Computed values

According to RPBE, O diffusion along the coincidence interface of W(001) with TiN(001) (matched at 8:9 surface cells, rotated by 45°, TiN strained by -0.2% and -0.2%) (remark: the same calculation in r2SCAN missed its lab check; an idealized interface) has an energy of the segregated solute minus that at its most stable site in bulk W of -3.64 eV. According to DFT (PBEsol), Ag at the Σ3 STGB (boundary plane (111), tilt axis [1$\bar{1}$0]) in bcc W (1.44 solute atoms/nm²) (remark: the same calculation in r2SCAN missed its lab check) has a min. E$_{seg}$, E(most stable segregation site) − E(most stable site in bulk W) of -1.28 eV.